DFT results

Within optB88-vdW, Mg$_{2}$Ge$_{3}$S$_{3}$Se$_{2}$ (space group R$\bar{3}$m, No. 166) (remark: doubtful) is found to have an average electron effective mass of 0.21 mₑ. Within DFT-PBEsol, sodium magnesium zirconium sulfide (Na$_{2}$MgZrS$_{4}$) (space group P2/m, No. 10) is found to have an average electron effective mass of 0.52 mₑ. GaAl$_{2}$BN$_{4}$ (space group I$\bar{4}$2m, No. 121) was studied in mBJ, where its average electron effective mass equals 0.44 mₑ. Within SCAN+rVV10, ordered Mg$_{0.25}$Zn$_{0.5}$Cd$_{0.25}$S$_{0.5}$Se$_{0.5}$ (space group Pm, No. 6) is found to have an average electron effective mass of 0.17 mₑ. the Nb-V-Mn-Al compound NbV$_{2}$Mn$_{3}$Al$_{6}$ (space group Imm2, No. 44) was studied in HISS, where its average electron effective mass equals 0.73 mₑ. beryllium magnesium selenide (BeMgSe$_{2}$) (space group I$\bar{4}$2d, No. 122) was studied in DFT (r2SCAN), where its average electron effective mass equals 0.38 mₑ. Within DFT (r2SCAN), Cs$_{2}$AgBiBr$_{6}$ double perovskite is found to have an average electron effective mass of 0.29 mₑ. ordered Mg$_{0.5}$Hg$_{0.5}$S (space group R$\bar{3}$m, No. 166) was studied in DFT-PBEsol (remark: doubtful), where its average electron effective mass equals 0.27 mₑ. Within DFT (r2SCAN), magnesium lead tin telluride (MgPb$_{2}$SnTe$_{4}$) (space group P2/m, No. 10) (remark: doubtful) is found to have an average electron effective mass of 0.23 mₑ. Within vdW-DF-cx, PtS$_{2}$Cl$_{2}$ (space group C2/m, No. 12) (remark: doubtful) is found to have an average electron effective mass of 0.51 mₑ. potassium calcium magnesium arsenide (K$_{2}$CaMgAs$_{2}$) (space group P$\bar{4}$m2, No. 115) was studied in DFT-PBEsol, where its average electron effective mass equals 0.17 mₑ. Na$_{2}$HgSiS$_{4}$ (space group I$\bar{4}$2m, No. 121) was studied in DFT (r2SCAN), where its average electron effective mass equals 0.26 mₑ. gold copper gallium oxide (AuCuGa$_{2}$O$_{4}$) (space group P$\bar{6}$m2, No. 187) was studied in LDA+U (remark: doubtful: the gap is so narrow that the bands may be inverted), where its average electron effective mass equals 0.41 mₑ. K2ZrF6 (space group P-31m) was studied in DFT-PBEsol, where its average electron effective mass equals 1.56 mₑ. francium thallium niobium sulfide (FrTl$_{2}$NbS$_{4}$) (space group I$\bar{4}$2m, No. 121) was studied in DFT (r2SCAN) (remark: doubtful), where its average electron effective mass equals 1.29 mₑ. Within OFR2, Ca$_{2}$H$_{2}$O$_{2}$ClBr (space group P3m1, No. 156) is found to have an average electron effective mass of 0.40 mₑ.